Computed values

| compound | space group | case | method | remark | result |
|---|---|---|---|---|---|
| monoclinic hafnium dioxide | - | (Oᵢ–Nb_{Hf}) defect complex, charge -2, spin 1/2, about C1 symmetry, nucleus: Hf with 7 O at 2.04 to 2.24 Å, 4.14 Å from the atom with the most spin | PBEsol on HSE06 geometries | - | spin density integrated over the atom's Voronoi cell 0.003 electrons |
| wurtzite AlN | P63mc | Ca on Al's site next to Hf on Al's site, charge +1, spin 1/2, about C1 symmetry, nucleus: Ca with 5 N at 2.16 to 2.76 Å, part of the defect, 2.19 Å from the atom with the most spin | PBEsol on HSE06 geometries | - | spin density integrated over the atom's Voronoi cell 0.047 electrons |
| quartz (silicon dioxide) | P3₂21, trigonal | (Hf_{Si}–C_{Si}) defect complex, charge +1, spin 1/2, about C1 symmetry, nucleus: Hf with 4 O at 1.89 to 2.04 Å, part of the defect, 2.94 Å from the atom with the most spin | DD-PBE0 on HSE06 geometries | - | spin density integrated over the atom's Voronoi cell -0.001 electrons |
| β-gallia | C2/m, monoclinic | (S_{O}–Fe_{Ga}) defect complex, charge +2, spin 5/2, on the O site with 3 Ga at a mean 1.91 Å and the Ga site with 6 O at a mean 2.00 Å, about C1 symmetry, nucleus: Fe with 5 O at 1.94 to 2.10 Å and 1 S at 2.63 Å, part of the defect and with the most spin | r2SCAN on HSE06 geometries | - | spin density integrated over the atom's Voronoi cell 4.125 electrons |
| h-boron nitride | - | (Be_{B}–Al_{B}) defect complex, at the measured lattice, charge 0, spin 1/2, about C1 symmetry, nucleus: Al with 4 N at 1.75 to 2.03 Å, part of the defect, 1.79 Å from the atom with the most spin | r2SCAN on HSE06 geometries | - | spin density integrated over the atom's Voronoi cell 0.006 electrons |
| zinc-blende SiGe | F-43m | Sn on Ge's site next to a vacancy of Si, an ordered alloy, charge -1, spin 1/2, about Cs symmetry, nucleus: Si with 3 Ge at 2.39 to 2.45 Å and 1 Sn at 2.73 Å, 4.25 Å from the atom with the most spin | DD-PBE0 on HSE06 geometries | sensitive to the k-mesh | spin density integrated over the atom's Voronoi cell -0.016 electrons |
| 4H-SiC | P63mc | vanadium (V, which isn't a vacancy) on Si's site next to a vacancy of Si, 4H polytype, charge -2, spin 1/2, on the hexagonal site of Si and the quasi-cubic site of Si, about C1 symmetry, nucleus: C with 3 Si at 1.79 to 1.81 Å, 3.31 Å from the atom with the most spin | r2SCAN on HSE06 geometries | the ground state is unsure | spin density integrated over the atom's Voronoi cell 0.198 electrons |
| hexagonal lanthanum(III) oxide | P3̄m1, trigonal | (Hᵢ–N_{O}) defect complex, charge -1, spin 1/2, on the O site with 6 La at a mean 2.73 Å, about C3v symmetry, nucleus: La with 7 O at 2.36 to 2.82 Å, 4.23 Å from the atom with the most spin, mean of 3 alike | HSE06 | this charge is never the stable one | spin density integrated over the atom's Voronoi cell 0.044 electrons; atomic p spin population ρ_p (PAW sphere) 0.001 electrons; integrated d spin density inside the atomic PAW sphere 0.018 electrons; f-orbital spin population in the atom's PAW sphere 0.006 electrons |
| monoclinic zirconium oxide | - | (Hᵢ–Nb_{Zr}) defect complex, charge +1, spin 1/2, about C1 symmetry, nucleus: Nb with 7 O at 2.05 to 2.21 Å and 1 H at 2.34 Å, part of the defect and with the most spin | PBEsol on HSE06 geometries | - | spin density integrated over the atom's Voronoi cell 0.656 electrons |
| cubic yttrium(III) oxide | Ia3̄, cubic | (Vac_{Y}–N_{O}) defect complex, charge 0, spin 1, on the Y site with 6 O at a mean 2.28 Å, about C1 symmetry, nucleus: Y with 5 O at 2.18 to 2.31 Å and 1 N at 2.75 Å, 2.75 Å from the atom with the most spin | r2SCAN on HSE06 geometries | - | spin density integrated over the atom's Voronoi cell 0.019 electrons |
| diamond cubic elemental silicon | - | (Niᵢ–Zn_{Si}) defect complex, charge -1, spin 1/2, about Cs symmetry, nucleus: Si with 1 Ni at 2.30 Å and 4 Si at 2.35 to 2.45 Å, 2.3 Å from the atom with the most spin | PBEsol on HSE06 geometries | - | spin density integrated over the atom's Voronoi cell 0.052 electrons |
| anatase titania | - | Ni_{Ti}, charge +2, spin 1, about C2 symmetry, nucleus: Ti with 6 O at 1.87 to 2.37 Å, 2.37 Å from the atom with the most spin, mean of 2 alike | r2SCAN on HSE06 geometries | a lower, rearranged state exists | spin density integrated over the atom's Voronoi cell -0.009 electrons |
| zinc-blende gallium(III) arsenide | F4̄3m, cubic | (O_{As}–Ga_{As}) defect complex, charge 0, spin 1/2, about C1 symmetry, nucleus: Ga with 4 Ga at 2.37 to 2.50 Å, part of the defect and with the most spin | DD-PBE0 on HSE06 geometries | - | spin density integrated over the atom's Voronoi cell 0.222 electrons |
| rutile stannic oxide | P4₂/mnm, tetragonal | Cd_{Sn}, charge 0, spin 1, about D2h symmetry, nucleus: Sn with 6 O at 2.05 to 2.07 Å, 2.05 Å from the atom with the most spin, mean of 8 alike | DD-PBE0 on HSE06 geometries | - | spin density integrated over the atom's Voronoi cell -0.002 electrons |
| sapphire (aluminium oxide) | - | (Y_{Al}–C_{Al}) defect complex, charge +2, spin 1/2, about C1 symmetry, nucleus: Y with 6 O at 2.02 to 2.38 Å, part of the defect, 4.23 Å from the atom with the most spin | DD-PBE0 on HSE06 geometries | - | spin density integrated over the atom's Voronoi cell 0.001 electrons |
| ordered Hf₀.₅Zr₀.₅O₂ | Pc, monoclinic | (W_{Hf}–Al_{Hf}) defect complex, polar orthorhombic phase, Hf and Zr in alternate (001) planes, charge -2, spin 3/2, about C1 symmetry, nucleus: W with 6 O at 2.07 to 2.17 Å, part of the defect and with the most spin | DD-PBE0 on HSE06 geometries | - | spin density integrated over the atom's Voronoi cell 2.186 electrons |
| ZrSiO4 | I41/amd | interstitial H next to interstitial H, charge -1, spin 1/2, about C1 symmetry, nucleus: Zr with 8 O at 2.19 to 2.33 Å and 1 H at 2.31 Å, with the most spin | r2SCAN on HSE06 geometries | this charge is never the stable one | spin density integrated over the atom's Voronoi cell 0.490 electrons |
| β-trisilicon tetranitride | - | (Al_{Si}–Al_{Si}) defect complex, charge -1, spin 1/2, about Cs symmetry, nucleus: Si with 4 N at 1.69 to 1.75 Å, 4.32 Å from the atom with the most spin, mean of 2 alike | HSE06 | - | spin density integrated over the atom's Voronoi cell 0.000 electrons |
| carbon (C) | Fd3̄m, cubic | (O_{C}–Ge_{C}) defect complex, charge -1, spin 1/2, about C1 symmetry, nucleus: C with 1 O at 1.31 Å and 3 C at 1.50 to 1.53 Å, 3.03 Å from the atom with the most spin | r2SCAN on HSE06 geometries | - | spin density integrated over the atom's Voronoi cell 0.032 electrons |
| zinc-blende gallium(III) phosphide | - | (Hᵢ–Vac_{P}) defect complex, charge +1, spin 1/2, about Cs symmetry, nucleus: Ga with 4 P at 2.36 to 2.38 Å, 3.87 Å from the atom with the most spin, mean of 2 alike | HSE06 | this charge is never the stable one | spin density integrated over the atom's Voronoi cell 0.015 electrons; s contribution to the site's PAW-sphere spin magnetisation 0.005 electrons; atomic p spin population ρ_p (PAW sphere) 0.007 electrons; integrated d spin density inside the atomic PAW sphere 0.002 electrons |
| rock-salt magnesia | - | Pd_{Mg}, charge 0, spin 1, about Oh symmetry, nucleus: Pd with 6 O at 2.20 Å, part of the defect and with the most spin | PBEsol on HSE06 geometries | - | spin density integrated over the atom's Voronoi cell 1.227 electrons |
| zinc-blende indium(III) phosphide | F4̄3m, cubic | (P_{In}–Mg_{In}) defect complex, charge 0, spin 1/2, about C1 symmetry, nucleus: In with 4 P at 2.55 to 2.60 Å, 6.38 Å from the atom with the most spin | PBEsol on HSE06 geometries | - | spin density integrated over the atom's Voronoi cell 0.011 electrons |
| hafnon (hafnium orthosilicate) | - | (F_{O}–Al_{Si}) defect complex, charge -1, spin 1/2, about Cs symmetry, nucleus: F with 1 Al at 1.74 Å and 2 Hf at 2.23 to 2.35 Å, part of the defect, 2.23 Å from the atom with the most spin | r2SCAN on HSE06 geometries | this charge is never the stable one | spin density integrated over the atom's Voronoi cell 0.038 electrons |
| diamond-cubic germanium | - | Cd_{Ge}, at the measured lattice, charge 0, spin 1, about C3v symmetry, nucleus: Ge with 4 Ge at 2.44 to 2.46 Å, 2.44 Å from the atom with the most spin, mean of 6 alike | DD-PBE0 on HSE06 geometries | probably depends on the cell's size; sensitive to the k-mesh | spin density integrated over the atom's Voronoi cell 0.032 electrons |
| B4 zinc(II) oxide | - | (Liᵢ–Cu_{Zn}) defect complex, charge +1, spin 1/2, about C1 symmetry, nucleus: Cu with 4 O at 1.87 to 2.29 Å and 1 Li at 2.41 Å, part of the defect and with the most spin | HSE06 | - | spin density integrated over the atom's Voronoi cell 0.769 electrons; s contribution to the site's PAW-sphere spin magnetisation 0.010 electrons; atomic p spin population ρ_p (PAW sphere) 0.007 electrons; integrated d spin density inside the atomic PAW sphere 0.744 electrons |